First-principles data

Q: What does ωB97M(2) with measured sublimation enthalpies and rev-vdW-DF2's formation energy of the solid give for the reaction 2 Ni(iPr-dad)2(g) + 3 Al(C2H5)3(g) → Ni2Al3(s) + 8 CH3CCH(g) + 9 C2H4(g) + 8 HCN(g) + 33/2 H2(g) (iPr-dad: 1,4-diisopropyl-1,4-diazabutadiene) (remark: the same calculation in ωB97M-V missed its lab check)?
A: The enthalpy of reaction at 298 K is 31.58 eV.

Task: estimate the r²SCAN result for interstitial oxygen near the HfO2/Si(001) heterointerface (0.9 Å into the amorphous HfO2 from interface 2, the lower (001) face of Si against HfO2, bonded to 1 Hf + 1 Si at charge 0, bonded to 1 Hf + 1 Si at charge -2) (remark: one site in one model; one charge is only metastable; its rebonding leaves an atom further out short of a bond; the same calculation in HSE06 missed its lab check).
Answer: (-1/-2) charge transition level above the Si VBM -0.04 eV

Task: estimate the HSE06 (partly with r2SCAN force constants) + T-matrix and Boltzmann transport result for Fe on Si's site in 3C-SiC (space group F-43m) (charge +2, 2 unpaired electrons, no free-carrier scattering, 1e20 defects/cm³) (remark: the same calculation in r2SCAN missed its lab check on dopants that give free carriers; the defect's scattering is probably a little low; leaves out scattering by the defect's spin or reorientation; may not be converged in the phonon mesh; from a small supercell, whose images affect the defect strongly).
Answer: κ_ph at T = 200 K 383 W/m·K, κ_ph at T = 400 K 198 W/m·K and κ_ph at T = 600 K 139 W/m·K

Q: What does r2SCAN ΔSCF on r2SCAN+rVV10 geometries give for a Zn atom (in C2H5Zn; bonded to C, and to Ge of the surface) of reacted ZnEt2 (split into C2H5Zn (on Ge) and C2H5 (on Si)) on bare Si0.5Ge0.5(100), with buckled dimers (p(2×2)) (coverage 0.82 per nm²) (remark: not checked against measurements; one random arrangement of the alloy; other products may be lower)?
A: The Zn 2p3/2 XPS shift relative to Zn bonded to 2 C in diethylzinc vapor is -0.95 eV, the initial-state part of the Zn 2p3/2 shift (relative to Zn bonded to 2 C in gaseous ZnEt2) is 1.15 eV and the final-state (screening) part of the Zn 2p3/2 shift (relative to Zn bonded to 2 C in gaseous ZnEt2) is -2.10 eV.